First-principles data

r2SCAN run on L21 Co2FeSi, (001) plane strained biaxially by +2.25% finished: lowest Γ-point phonon frequency excluding acoustic modes (imaginary reported as negative) = 247.1 cm^-1
RPA@PBEsol run on MnPd (#123) (remark: doubtful: it includes the strain energy of another functional's geometry) finished: E_form = -0.40 eV atom⁻¹
HSE03+SOC run on NbRuIrCo (#47), (001) plane strained biaxially by -1.6% finished: V/N = 13.3 Å³/atom
BLYP run on IrPd3In4 (#123) (remark: doubtful: it includes the strain energy of another functional's geometry) finished: E_form = -0.16 eV atom⁻¹
HSE06 run on In4Al4NAs7 (#160), under 1 GPa finished: V/N = 23.5 Å³/atom
PBEsol run on Mg2GeO4 (Imma), +1% uniaxial strain along [001] finished: strain energy E_s = 0.565 meV/atom, σ_uniaxial (tensile > 0) = 1.749 GPa
WC run on LaAsO4 (#88) finished: E_form = -2.31 eV atom⁻¹ [experiment: LaAsO4 (P21/c): formation enthalpy -1556.9 kJ/mol (298 K)]
HSE06 run on NaLaVO4 (P4/nmm), -1.5% uniaxial strain along [001] (remark: not the ground state) finished: theoretical VBM–CBM gap = 2.45 eV
optB88-vdW run on NaPd2H (#227) finished: bulk modulus B = 69 GPa
PET-OMat-S (machine-learned potential) run on PbSnS2 (#12) finished: lowest Γ-point phonon frequency excluding acoustic modes (imaginary reported as negative) = -40.13 cm^-1
HSEsol run on Sc2HfCo3 (#123) finished: V/N = 15.7 Å³/atom
PET-MAD-S 1.6 (machine-learned potential) run on Zn2Sn2Bi2PAs (#1) finished: V/N = 28.8 Å³/atom